| Crystal | Space group | Case | Method | Remark | Result | experimental value |
|---|---|---|---|---|---|---|
| tetragonal Fe$_{3}$Co$_{2}$Al | #123 | (110) surface, d$_{slab}$ = 3.9 Å | DFT-r2SCAN | doubtful: it includes the strain energy of another functional's geometry | surface energy γ 2.1 J m⁻² | - |
| PbF2 | R-3m | under -3% of biaxial strain in the (111) plane | DFT-r2SCAN | - | computed largest spacing between adjacent energy levels near the Fermi level 4.818 eV; computed energy gap between occupied and unoccupied states 4.818 eV | unstrained PbF2 (phase not stated): band gap 5.8 eV (300 K) |
| tetragonal Ni$_{2}$Au$_{3}$Al$_{3}$ | #99 | - | DFT-PBEsol | - | atomic volume 14 Å³/atom | - |
| NaSi2N3 | Cmc21 | - | DFT (LDA) | doubtful: it includes the strain energy of another functional's geometry | enthalpy of formation -1.4 eV atom⁻¹ | - |